Formula & Symmetry & Theory & Result \\
\hline
B4AsP3 & I-42m & r2SCAN+rVV10 & calculated bandgap energy 1.34 eV \\
LaTa2Ru3 & I4/mmm & r2SCAN & mass density 12.35 g cm⁻³; E_coh 6.84 eV atom⁻¹; total density of states (TDOS) at EF 0.551 per eV per atom \\